Computed values

compound  space group  theory  result
KScW2O8  P-3m1  DFT-HSE06  ΔE<sub>f</sub> -2.54 eV atom⁻¹
rhombohedral YRuCdH<sub>6</sub>  R3m  DFT-r2SCAN  magnetic moment per atom 0.00 μ_B/atom